Formula & System & Theory & Remark & Change in adsorption energy from the clean surface (positive if weaker) [eV] \\
\hline
IrF6 adsorbate on the Si-terminated (011) surface of IrSi (axis setting b < a < c) precovered with 10.2 H atoms per nm² & lateral cell area: 1.57 nm² & optB88-vdW//rev-vdW-DF2 & the same calculation in rev-vdW-DF2 missed its lab check on clean surfaces; it may split as it lands & 0.53 \\
NO_ad on the iridium (111) facet already bearing Cp ligands at a surface density of 1.9 nm⁻² & lateral cell area: 1.61 nm² & RPBE//rev-vdW-DF2 & the same calculation in rev-vdW-DF2 missed its lab check on clean surfaces; the layer has a lower arrangement that the search missed; the clean surface's cell may differ in width & 0.04 \\
HCO adsorbed on O-precovered Ru(0001) with 9.8 O atoms per nm² & lateral cell area: 1.02 nm² & rev-vdW-DF2 & this method missed its lab check on clean surfaces; an adsorbed state may be short-lived & 0.50 \\
NO(ads) on (CH3)3CN-precovered Mo(110) with a (CH3)3CN areal density of 2.9 × 10^14 cm⁻² & lateral cell area: 1.75 nm² & RPBE//rev-vdW-DF2 & the same calculation in rev-vdW-DF2 missed its lab check on clean surfaces; the clean surface's cell may differ in width & 0.22 \\